Calculated properties

r2SCAN ΔSCF run on amorphous InGaZnO4 of low density (5.53 g/cm³), Zn atom (neighbours O at 1.96, 1.99, 2.02 and 2.04 Å; nearest metal In at 2.99 Å; 2.67 Å from the defect) at interstitial H (charge +1; as a hydroxyl; nearest metals Zn at 2.4 Å, Zn at 2.5 Å, Zn at 2.7 Å, In at 3.1 Å and Ga at 3.4 Å) (remark: not checked against measurements; a learned potential made the glass; includes a lasting rearrangement of the glass; without the cell's charged background, about 0.2 eV higher per unit of positive charge) finished: E_B(Zn 2p) − ⟨E_B(Zn 2p, defect-free film)⟩ = 0.13 eV